Calculated properties

BaPd2Bi2 [P21/m, no. 11], r2SCAN structure, axes b < a < c; HSE06 + Boltzmann transport with a constant relaxation time (remark: the same calculation in r2SCAN missed its lab check on Hall coefficients for a constant mean free path; without dispersion, so weakly bound layers or chains may lie too far apart; so anisotropic that a polycrystal's value can lie far from the mean); ordinary Hall coefficient R0 in the weak-field limit at 295 K, averaged over directions (negative for electron-like carriers): 2.73 ×10⁻¹⁰ m³/C
LaRhIn2 [Cmcm, no. 63], r2SCAN structure, axes a < c < b; r2SCAN + Boltzmann transport with a constant relaxation time (remark: this method missed its lab check on Hall coefficients for a constant mean free path); weak-field ordinary Hall coefficient at 295 K with the magnetic field along the a axis: -0.992 ×10⁻¹⁰ m³/C; ordinary Hall coefficient R0 at 295 K in a weak field parallel to b (negative for electron-like carriers): 7.53 ×10⁻¹⁰ m³/C; RH (ordinary, B → 0, B ∥ c, T = 295 K, negative if electron-like): 1.79 ×10⁻¹⁰ m³/C; ordinary Hall coefficient R0 in the weak-field limit at 295 K, averaged over directions (negative for electron-like carriers): 2.78 ×10⁻¹⁰ m³/C
ZrIn2 [I41/amd, no. 141], r2SCAN structure; r2SCAN + SOC + Boltzmann transport with a constant mean free path (remark: the same calculation in r2SCAN missed its lab check; a component's sign depends on the scattering that is assumed); weak-field ordinary Hall coefficient at 295 K with the magnetic field along the a axis: 2.96 ×10⁻¹⁰ m³/C; RH (ordinary, B → 0, B ∥ c, T = 295 K, negative if electron-like): 2.18 ×10⁻¹⁰ m³/C; ordinary Hall coefficient R0 in the weak-field limit at 295 K, averaged over directions (negative for electron-like carriers): 2.70 ×10⁻¹⁰ m³/C
LaRu2Ge2 [I4/mmm, no. 139], r2SCAN structure; PBEsol + Boltzmann transport with a constant mean free path (remark: the same calculation in r2SCAN missed its lab check; so anisotropic that a polycrystal's value can lie far from the mean); weak-field ordinary Hall coefficient at 295 K with the magnetic field along the a axis: 2.24 ×10⁻¹⁰ m³/C; RH (ordinary, B → 0, B ∥ c, T = 295 K, negative if electron-like): 3.66 ×10⁻¹⁰ m³/C; ordinary Hall coefficient R0 in the weak-field limit at 295 K, averaged over directions (negative for electron-like carriers): 2.71 ×10⁻¹⁰ m³/C
Nb2CS2 [R-3m, no. 166], r2SCAN structure; HSE06 + Boltzmann transport with a constant mean free path (remark: the same calculation in r2SCAN missed its lab check; without dispersion, so weakly bound layers or chains may lie too far apart; the mean Hall coefficient's sign depends on the scattering that is assumed; so anisotropic that a polycrystal's value can lie far from the mean); weak-field ordinary Hall coefficient at 295 K with the magnetic field along the a axis: 2.41 ×10⁻¹⁰ m³/C; RH (ordinary, B → 0, B ∥ c, T = 295 K, negative if electron-like): -5.53 ×10⁻¹⁰ m³/C; ordinary Hall coefficient R0 in the weak-field limit at 295 K, averaged over directions (negative for electron-like carriers): -0.236 ×10⁻¹⁰ m³/C
Al6Re [Cmcm, no. 63], r2SCAN structure, axes b < a < c; r2SCAN + Boltzmann transport with a constant relaxation time (remark: this method missed its lab check on Hall coefficients for a constant mean free path; the mean Hall coefficient's sign depends on the scattering that is assumed; so anisotropic that a polycrystal's value can lie far from the mean); weak-field ordinary Hall coefficient at 295 K with the magnetic field along the a axis: 0.626 ×10⁻¹⁰ m³/C; ordinary Hall coefficient R0 at 295 K in a weak field parallel to b (negative for electron-like carriers): 0.985 ×10⁻¹⁰ m³/C; RH (ordinary, B → 0, B ∥ c, T = 295 K, negative if electron-like): 0.561 ×10⁻¹⁰ m³/C; ordinary Hall coefficient R0 in the weak-field limit at 295 K, averaged over directions (negative for electron-like carriers): 0.724 ×10⁻¹⁰ m³/C
Ba2Bi3 [Immm, no. 71], r2SCAN structure, axes a < b < c; r2SCAN + Boltzmann transport with a constant relaxation time (remark: this method missed its lab check on Hall coefficients for a constant mean free path; without dispersion, so weakly bound layers or chains may lie too far apart; a component's sign depends on the scattering that is assumed; so anisotropic that a polycrystal's value can lie far from the mean); weak-field ordinary Hall coefficient at 295 K with the magnetic field along the a axis: -1.60 ×10⁻¹⁰ m³/C; ordinary Hall coefficient R0 at 295 K in a weak field parallel to b (negative for electron-like carriers): 14.5 ×10⁻¹⁰ m³/C; RH (ordinary, B → 0, B ∥ c, T = 295 K, negative if electron-like): 5.17 ×10⁻¹⁰ m³/C; ordinary Hall coefficient R0 in the weak-field limit at 295 K, averaged over directions (negative for electron-like carriers): 6.04 ×10⁻¹⁰ m³/C
palladosilicide (palladium silicide), r2SCAN structure; HSE06 + Boltzmann transport with a constant relaxation time (remark: the same calculation in r2SCAN missed its lab check on Hall coefficients for a constant mean free path; the mean Hall coefficient's sign depends on the scattering that is assumed); weak-field ordinary Hall coefficient at 295 K with the magnetic field along the a axis: 1.98 ×10⁻¹⁰ m³/C; RH (ordinary, B → 0, B ∥ c, T = 295 K, negative if electron-like): -7.88 ×10⁻¹⁰ m³/C; ordinary Hall coefficient R0 in the weak-field limit at 295 K, averaged over directions (negative for electron-like carriers): -1.31 ×10⁻¹⁰ m³/C